Compound & Space group & Theory & Result \\
\hline
Mn$_{3}$W(PO$_{4}$)$_{6}$ & R3, rhombohedral & r2SCAN+U & calculated minimum direct band gap 2.07 eV \\
Ba3Sr4O7 & C2/m & HSE06 & magnetic moment 0.00 μB/atom \\